Simulation summary

* aqueous-phase scission of the aluminum–oxygen bond in Al(OH)F(H2O)-OAl(OH)2(H2O) (a molecular model for Al2O3) by the HF2⁻ ion, 3 additional explicit water molecules, 1 M etchant, pathway in which the metal first binds the incoming group: B3LYP-D4/C-PCM (remark: this method missed its lab check; the metal has fewer neighbors than in many solids, so may react far more easily than its film; the metal may hold too few waters; ωB97M-V's barriers on metals are below measured ones; forms with a further bridge, which can be much lower, were left out) ΔG at 25 °C from the lower to the upper of the two points defining the ωB97M-V barrier 34.7 kJ/mol
* aqueous reaction of the OH⁻ ion with BF2-OSi(OH)3 (a model cluster for borosilicate glass) that breaks the B–O bond, with 3 extra explicit water molecules and 1 M etchant, via an associative route: B3LYP-D4/C-PCM (remark: this method missed its lab check; rough, as its top isn't a saddle) ΔG at 25 °C from the lower to the upper of the two points defining the ωB97M-V barrier 90.8 kJ/mol
* aqueous cleavage of the Sn-O bond of Sn(OH)3-OIn(OH)2(H2O) (a cluster model of an oxide of In, Ga, Zn or Sn, such as IGZO or ITO) by H3PO4, 3 additional explicit water molecules, 1 M etchant, pathway in which the metal first binds the incoming group: B3LYP-D4/C-PCM (remark: this method missed its lab check; the metal has fewer neighbors than in many solids, so may react far more easily than its film; the metal may hold too few waters; ωB97M-V's barriers on metals are below measured ones; forms with a further bridge, which can be much lower, were left out) ΔG at 25 °C from the lower to the upper of the two points defining the ωB97M-V barrier 67.2 kJ/mol
* wet-chemical oxidation of the germanium–silicon bond in GeH(GeH3)(SiH3)–SiH3 (SiGe cluster model) by aqueous peracetic acid, single-step oxidation in 1 M etchant, 3 extra water molecules treated explicitly: B3LYP-D4/C-PCM (remark: this method missed its lab check; ωB97M-V's barriers for Ge and SiGe are far above those from measured etch rates) ΔG at 25 °C from the lower to the upper of the two points defining the ωB97M-V barrier 102.4 kJ/mol
* the aqueous cleavage of the Si-H bond of SiF3-H by water, 3 further explicit waters, in pure water, associative path: B3LYP-D4/C-PCM (remark: this method missed its lab check) ΔG at 25 °C from the lower to the upper of the two points defining the ωB97M-V barrier 64.4 kJ/mol
* oxidation of the Si–C bond in SiF3-CH3 (a cluster model of a low-k organosilicate dielectric) by aqueous H2O2, reactants plus 3 explicit H2O, etchant conc. 1 M, multistep oxidative route: B3LYP-D4/C-PCM (remark: this method missed its lab check) ΔG at 25 °C from the lower to the upper of the two points defining the ωB97M-V barrier 116.8 kJ/mol
* aqueous cleavage of the Si-O bond of SiH-O at a corner of the cage Si4O6, whose other corners bear H (a cluster model of hydrogen silsesquioxane) by water (helped by H3PO4), with 3 extra explicit water molecules and 1 M etchant, via an associative route: B3LYP-D4/C-PCM (remark: this method missed its lab check; a lower path may exist) ΔG at 25 °C from the lower to the upper of the two points defining the ωB97M-V barrier 48.9 kJ/mol
* aqueous-phase scission of the indium–oxygen bond in InF2(H2O)-OIn(OH)2(H2O) (a molecular model for In2O3) by the OH⁻ ion, 3 extra explicit H2O, [etchant] = 1 M, hydrolysis pathway: B3LYP-D4/C-PCM (remark: this method missed its lab check; the metal has fewer neighbors than in many solids, so may react far more easily than its film; the metal may hold too few waters; ωB97M-V's barriers on metals are below measured ones; forms with a further bridge, which can be much lower, were left out) ΔG at 25 °C from the lower to the upper of the two points defining the ωB97M-V barrier 38.0 kJ/mol